{"compound": "Pnma Rh2Si(010) with one adsorbed C atom per cell", "system": "80 Å² surface cell", "method": "r2SCAN meta-GGA", "average Rh-C bonding distance, added atoms to substrate atoms [Å]": 1.89}
{"compound": "gaseous Zn(OSiH3)", "system": "name: (siloxo)zinc", "method": "ωB97X-D3(BJ)", "charge on the Zn atom from Hirshfeld population analysis (HPA) [e]": 0.41, "Hirshfeld charge on the siloxo ligand [e]": -0.41, "integrated spin density on the Zn atom (Hirshfeld partitioning)": 0.90, "Hirshfeld spin population on the siloxo ligand": 0.10}
{"compound": "amorphous Al2O3 with 7.2 OH per 100 Å² of surface", "system": "reaction [C5H7O2]* + Mo(cht)(CO)3 → [C5H7O2]Mo(cht)(CO)2* + CO (Mo(cht)(CO)3 = tricarbonyl(cycloheptatriene)molybdenum) at a full inhibitor layer of acetylacetone (enol) (bound by Hacac + OH* → C5H7O2* + H2O; 3.6 per nm²), 1.11 nm² cell", "method": "HSE06-D3(BJ)//r²SCAN+rVV10", "remark": "not checked against measurements; one patch of a glass that a learned potential made; the separated products may be too high; the slab has a lower form", "E(separated products) − E(separated reactants) [eV]": 1.48}
{"compound": "Ta_5/ML-MoS2 (ML = monolayer)", "system": "unreacted with the surface", "method": "DFT (PBEsol)", "remark": "the same calculation in r2SCAN+rVV10 missed its lab check; rests on an intact structure that is metastable against reacting with the surface", "energy of the heaped or upright form less the flat-lying form [eV]": -1.26}
{"compound": "diamond cubic Si", "space_group": "Fd-3m, cubic", "system": "In–B defect pair (In_Si–B_Si), net spin 1 μB at charge -1 and 0 μB at charge -2", "method": "DD-r²SCAN + one-dimensional multiphonon theory with HSE06 coupling", "remark": "the pair isn't bound at some charges; other routes probably dominate; such values missed their lab check badly, and real capture can be far faster", "direct multiphonon electron capture cross-section at 300 K, charge state -1 [cm²]": 3.2e-19}
{"compound": "post-abstraction complex for MoCl5 + SiH3 → MoCl4 + SiH3Cl (gas phase)", "system": "triplet", "method": "PW6B95-D3(BJ)//ωB97X-D3(BJ)", "remark": "not checked against measurements", "relative enthalpy ΔH at 298 K (isolated reactants taken as zero) [kJ/mol]": -294.3}
{"compound": "dried a-SiO2 surface (strained, exposed Si, 1.4 free OH nm⁻²)", "system": "band of the Si-O stretch of OH bonded to Si (mixed with the motion of the slab's own bonds; one mode per cell) at the reacting site before the step O-H* + HfCl4 → O-HfCl3* + HCl, 1.5 nm² cell", "method": "DFT (PBEsol)", "remark": "one small patch, and a learned potential made the glass", "avg. bond length (stretching bonds) [Å]": 1.630}
{"compound": "AlBr* on Al-terminated Al3Ti(110)", "method": "RPBE//rev-vdW-DF2", "remark": "the same calculation in rev-vdW-DF2 missed its lab check on binding energies", "harmonic ΔG_ads at 200 °C, 10 Pa [eV]": -0.60, "harmonic ΔG_ads at 300 °C, 10 Pa [eV]": -0.36, "harmonic ΔG_ads at 400 °C, 10 Pa [eV]": -0.13}
{"compound": "WO2F adsorbed on Si-terminated tetragonal WSi2(112)", "method": "rev-vdW-DF2", "change in zero-point energy upon adsorption [eV]": 0.04, "q_Bader(ads) [e]": -1.59, "work function shift on adsorption at 1 adsorbate per 1.24 nm² [eV]": 0.55, "highest-frequency harmonic mode of the adsorbate [1/cm]": 612}
{"compound": "breakup of surface-bound CHOH into surface-bound HCO and H fragments on (021)-oriented, Si-terminated C49 TiSi2 (crystal axes chosen so that a < c < b)", "method": "harmonic transition-state theory on optB88-vdW//rev-vdW-DF2", "remark": "the same calculation in rev-vdW-DF2 missed its lab check on barriers", "log10(k1/s⁻¹), forward step, T = 200 °C": 10.7, "log10(k1/s⁻¹), forward step, T = 300 °C": 11.2, "log10(k1/s⁻¹), forward step, T = 400 °C": 11.5, "log₁₀(k_−1/s⁻¹), reverse step, per site with θ = 1 for each reacting adsorbate, T = 300 °C": 4.1}
{"compound": "bare Cu(111)", "system": "reaction C2H5S* → C2H5* + S* at a full inhibitor layer of ethanethiol (bound by EtSH → C2H5S* + ½ H2; 6.1 per nm²), 1.48 nm² cell", "method": "transition-state theory on rev-vdW-DF2//r²SCAN+rVV10", "remark": "r2SCAN+rVV10 missed its lab check on layers' densities and losses; a higher saddle may lie on the way; a surface atom is also pulled from its site; the product can fall back, so it assumes a further step that takes 1 s; the products may lie far above their lowest places", "log10 of the site-normalized net reaction rate in s⁻¹ at 150 °C, with competing channels neglected": -6.9, "log10 of the site-normalized net reaction rate in s⁻¹ at 250 °C, with competing channels neglected": -5.6, "log10 of the site-normalized net reaction rate in s⁻¹ at 350 °C, with competing channels neglected": -4.7, "log10 of the site-normalized net reaction rate in s⁻¹ at 450 °C, with competing channels neglected": -4.0}
{"compound": "(10-10) surface of GaN with one OH bonded to each outermost gallium atom and one H to each outermost nitrogen atom", "system": "etch step *Ga + *NH + HCl(g) + H2O(g) → *Ga-Cl + *NH-H + H2O(g) (HCl splitting its H-Cl bond over Ga and NH, with H2O as the proton's relay), 0.99 nm² cell", "method": "r²SCAN+rVV10", "zero-point vibrational energy (ZPVE) correction to the barrier height from the adsorbed state [eV]": 0.01, "zero-point energy correction to the TS energy with respect to the isolated reactants [eV]": 0.17, "zero-point contribution to the pre-reaction co-adsorption energy of the two molecules [eV]": 0.15, "ZPE(separated products) − ZPE(separated reactants) [eV]": 0.14}
{"compound": "one Pd atom on free-standing graphene with a 21.8° tilt boundary of pentagons and heptagons", "method": "rev-vdW-DF2 on r²SCAN+rVV10 geometries", "remark": "not checked against measurements; assumes that the spin changes freely", "energy barrier for passing through the monolayer from the landing site [eV]": 6.39}
{"compound": "otherwise H-passivated Si(001)-2×1 surface", "system": "reaction GaCl3(g) → GaCl2* + Cl* (dissociative adsorption; GaCl2 goes to the Ge atom and Cl to the Si atom) at the two atoms of one dimer (bare Si and bare Ge), 2.36 nm² cell", "method": "r²SCAN+rVV10", "length of the newly formed Ga-Ge bond in the product [Å]": 2.40, "length of the newly formed Cl-Si bond in the product [Å]": 2.11}
{"compound": "zinc-blende CdS", "space_group": "F-43m, cubic", "system": "W on the Cd site (W_Cd)", "method": "HSE06 hybrid DFT", "W–S nearest-neighbour bond length for charge +4 [Å]": 2.19, "W dopant offset from the lattice site at q = +4 [Å]": 0.03, "W–S nearest-neighbour bond length for charge +3 [Å]": 2.24, "W dopant offset from the lattice site at q = +3 [Å]": 0.02, "W–S nearest-neighbour bond length for charge +2 [Å]": 2.32, "W dopant offset from the lattice site at q = +2 [Å]": 0.02}
{"compound": "3-cation-layer free-standing (110) slab of NaCl-type MgO (Fm-3m)", "system": "bare", "method": "r²SCAN+rVV10", "remark": "not checked against measurements", "surface energy γ (mean of both faces) [J/m²]": 2.8, "energy relative to the bulk rock salt (Fm-3m) phase [meV per cation]": 1449.3, "absolute vacuum-level difference between the two surfaces [eV]": 0.00}
{"compound": "polar orthorhombic (Pca21) Hf0.75Zr0.25O2 with uncompensated vacancies on 4.69% of the O sites", "system": "stress-free, one quasi-random Hf24Zr8O61 cell", "method": "DFT-LDA", "remark": "not checked against measurements", "orientationally averaged static dielectric constant, clamped cell": 23.0, "mean optical dielectric constant": 6.13, "εaa(0) at fixed strain, a being the long axis": 20.1, "low-frequency dielectric constant along [010], clamped cell": 24.9, "εc at fixed strain (static, polar axis)": 24.0}
{"compound": "adsorbed H atom on O-precovered Mo(321), O precoverage 10.8 × 10¹⁴ cm⁻²", "system": "1.11 nm² cell", "method": "rev-vdW-DF2", "minimum bond length from adsorbed-species hydrogen to surface molybdenum [Å]": 1.84}
{"compound": "gas-phase electron-impact dissociative ionization e + GaH2(NiPr2) → GaH(NiPr2)⁺ + H + 2e", "method": "PBE0-D3(BJ)//ωB97X-D3(BJ)", "remark": "not checked against measurements", "thermochemical reaction threshold ΔE(0 K) [eV]": 9.17}
{"compound": "amorphous InGaZnO4 of low density (5.24 g/cm³)", "system": "O atom (neighbours Ga at 1.83 Å (which has 4 O), Ga at 1.88 Å (3 O), In at 2.09 Å (5 O); 3.16 Å from the defect) at an O vacancy (charge +1; the missing O was bonded to 2 Ga and 2 Zn; nearest metals Ga at 1.7 Å, Zn at 2.1 Å, Zn at 2.3 Å, Ga at 2.6 Å and Zn at 3.5 Å)", "method": "r2SCAN meta-GGA", "remark": "not checked against measurements; a learned potential made the glass; the structure isn't a minimum in HSE06; this form is never the stable one in HSE06", "¹⁷O isotropic hyperfine coupling constant [MHz]": -37.3, "¹⁷O hyperfine principal value (smallest in magnitude) [MHz]": -29.0, "oxygen-17 principal hyperfine parameter A of intermediate magnitude [MHz]": -29.2, "principal ¹⁷O HFCC (largest in magnitude) [MHz]": -53.9}
{"compound": "all-amorphous SiO2-on-InGaZnO4 stack", "system": "O atom (bonded to 1 Si at 1.67 Å and 2 In at 2.09 to 2.19 Å; 2.9 Å from the defect's centre; 1.2 Å into the amorphous InGaZnO4 from the interface) at an O vacancy with added F (charge +1; 1.3 Å into the amorphous InGaZnO4 from the interface) in a stack", "method": "HSE06 hybrid DFT", "remark": "one small model of the interface; includes a wider rearrangement of the stack", "ground-state O partial charge from intrinsic atomic orbitals [e]": -0.88}
{"compound": "interstitial-type H defect near the interface of an orthorhombic HfO2(100) layer on non-crystalline SiO2", "system": "0.8 Å into the amorphous SiO2 from interface 2, bonded to 1 O at charge +1, bonded to 2 Hf at charge -1", "method": "HSE06 hybrid DFT", "remark": "one site in one model; a metastable level; the H stays a proton, with its electrons on the stack's own atoms; its depth differs with its charge; this method missed its lab check", "E(0/-1) − Ev, orthorhombic HfO2 [eV]": 3.17, "transition level below conduction band of orthorhombic HfO2 (0/-1) [eV]": 2.86, "ε(0/-1) − E_VBM, a-SiO2 [eV]": 3.61, "conduction band minimum of amorphous SiO2 minus the (0/-1) charge transition level [eV]": 3.86}
{"compound": "N in place of one Ta atom 1.2 Å below the Si-terminated TaSi2(10-12) surface", "system": "N relaxes off the site", "method": "rev-vdW-DF2", "remark": "this method missed its lab check on pure metals", "E_form(N_Ta) with respect to NH3(g) − 3/2 H2(g) and solid Ta [eV]": 3.09, "segregation energy relative to the equivalent site 4.2 Å below the surface (negative if this site is favored) [eV]": -1.68}
{"compound": "RhSi", "space_group": "Pnma, orthorhombic", "system": "V_Rh–N complex, N next to 3 Si and 1 Rh, including the vacancy's formation, N taken from NH3 with release of H2, removed Rh referred to the pure element", "method": "PBEsol on rescaled r²SCAN geometries", "remark": "not checked against measurements", "solution energy E_sol excluding zero-point energy [eV]": 3.99, "impurity solution energy after r2SCAN zero-point correction [eV]": 3.59}